Relaxed structures from a DFT study of VCp2 adsorbed on hydroxylated α-Al2O3(0001), with 15.3 bridging OH per nm²

They can include metastable forms and reference structures, such as a clean host or a free molecule. Learned potentials proposed many of the starting structures, and made any amorphous part.

A slab (Al49C10H31O84V, net moment 3 μB), relaxed in r2SCAN+rVV10 with the first 35 atoms held:
175
Lattice="12.5758 0 0 -6.2879 10.891 0 0 0 28" pbc="T T F"
Al 0.001 0 5
Al 8.085 1.556 5
Al 3.594 3.112 5
Al -0.897 4.668 5
Al 7.187 6.224 5
Al 2.696 7.78 5
Al -1.796 9.335 5
O 11.002 0.59 5.137
O 1.299 1.069 5.137
O 3.871 1.453 5.137
O 6.511 2.146 5.137
O 9.383 2.625 5.137
O -0.621 3.009 5.137
O 2.019 3.702 5.137
O 4.892 4.181 5.137
O 7.464 4.565 5.137
O -2.472 5.258 5.137
O 0.401 5.737 5.137
O 2.972 6.121 5.137
O 5.612 6.814 5.137
O -4.091 7.293 5.137
O -1.519 7.677 5.137
O 1.121 8.369 5.137
O 3.994 8.848 5.137
O 6.565 9.233 5.137
O -3.37 9.925 5.137
O -0.498 10.404 5.137
O 2.074 10.789 5.137
Al 5.391 1.038 6.002
Al 0.899 2.594 6.002
Al 8.984 4.149 6.002
Al 4.492 5.705 6.002
Al 0.001 7.261 6.002
Al -4.49 8.817 6.002
Al 3.594 10.373 6.002
Al 2.695 0.521 6.281
Al 10.78 2.074 6.28
Al 6.288 3.631 6.281
Al 1.798 5.187 6.282
Al -2.695 6.743 6.281
Al 5.391 8.299 6.281
Al 0.899 9.853 6.28
O 4.276 0.067 7.28
O 6.791 0.557 7.275
O 9.599 0.932 7.279
O -0.22 1.625 7.281
O 2.296 2.118 7.277
O 5.108 2.489 7.279
O 7.87 3.174 7.28
O 10.381 3.672 7.28
O 0.612 4.047 7.279
O 3.379 4.732 7.282
O 5.893 5.224 7.278
O 8.697 5.6 7.281
O -1.117 6.292 7.282
O 1.399 6.782 7.277
O 4.21 7.154 7.279
O 6.97 7.845 7.279
O -3.093 8.34 7.279
O -0.284 8.712 7.28
O 2.481 9.397 7.282
O 4.995 9.894 7.278
O -4.776 10.269 7.278
Al 8.087 1.55 8.146
Al -0.899 4.671 8.149
Al 0.002 0.003 8.156
Al 3.594 3.11 8.156
Al 7.185 6.225 8.152
Al 2.699 7.773 8.151
Al -1.797 9.337 8.15
Al 5.386 1.037 8.608
Al 0.894 2.601 8.613
Al 8.982 4.147 8.608
Al 4.492 5.699 8.613
Al -0.003 7.267 8.612
Al -4.492 8.823 8.609
Al 3.599 10.364 8.612
O 8.365 0.108 9.463
O 11.187 0.467 9.469
O 1.107 0.97 9.455
O 3.87 1.686 9.457
O 6.698 2.02 9.465
O 9.197 2.516 9.47
O -0.632 3.247 9.469
O 2.201 3.598 9.469
O 4.711 4.072 9.471
O 7.465 4.765 9.469
O -2.297 5.155 9.473
O 0.215 5.638 9.461
O 2.975 6.342 9.464
O 5.802 6.683 9.468
O 8.291 7.188 9.466
O -1.528 7.914 9.466
O 1.31 8.252 9.468
O 3.818 8.738 9.47
O 6.569 9.448 9.466
O -3.189 9.827 9.469
O -0.675 10.298 9.46
Al 2.693 0.553 10.391
Al 10.784 2.069 10.374
Al 6.292 3.603 10.392
Al 1.799 5.188 10.393
Al -2.704 6.773 10.385
Al 5.41 8.284 10.388
Al 0.904 9.834 10.391
Al 0.002 0.014 10.733
Al 8.061 1.532 10.712
Al 3.578 3.142 10.736
Al -0.918 4.717 10.714
Al 7.176 6.183 10.725
Al 2.69 7.793 10.723
Al -1.804 9.384 10.717
O 4.088 0.016 11.605
O 6.938 0.415 11.606
H 4.829 0.644 11.637
O 9.613 1.108 11.571
O -0.43 1.569 11.581
O 2.425 2.037 11.579
H 0.334 2.17 11.609
O 5.118 2.639 11.566
O 7.659 3.039 11.642
H 8.489 3.53 11.649
O 10.483 3.615 11.629
O 0.602 4.231 11.58
O 3.173 4.663 11.631
O 6.059 5.068 11.618
O 8.726 5.904 11.626
O -1.327 6.25 11.6
O 1.554 6.672 11.607
H -0.58 6.87 11.641
O 4.23 7.317 11.572
O 6.765 7.711 11.625
H 7.616 8.167 11.628
O -3.013 8.314 11.597
O -0.284 8.867 11.566
O 2.282 9.31 11.629
O 5.186 9.762 11.632
O -4.746 10.574 11.625
H 3.917 5.289 11.656
H 3.03 9.929 11.659
H 9.164 5.111 11.944
H -4.342 9.733 11.857
H 7.311 0.144 12.448
H 2.647 1.67 12.438
H 1.931 6.396 12.445
H 5.617 9.488 12.447
H 9.758 1.364 12.482
H 5.279 2.877 12.478
H -1.705 3.325 12.461
H 0.752 4.511 12.483
H 6.441 4.821 12.463
H 4.388 7.594 12.475
H -2.76 7.95 12.453
H -0.128 9.1 12.481
H 11.349 0.376 13.667
H -3.036 10.239 13.729
H 0.662 2.238 13.886
H 7.66 8.297 13.873
C 11.735 0.759 14.6
C -3.458 9.822 14.634
C 0.167 1.754 14.715
C -4.455 8.81 14.707
V -5.313 10.715 15.595
C 11.367 0.356 15.911
C -3.136 10.209 15.962
C 0.42 1.964 16.096
C -4.743 8.575 16.078
H 3.871 0.073 16.245
H 4.34 10.5 16.162
H 1.137 2.655 16.513
H 7.118 7.863 16.462
C -0.43 1.1 16.835
C -3.929 9.44 16.854
H -0.473 1.02 17.911
H -3.919 9.506 17.932
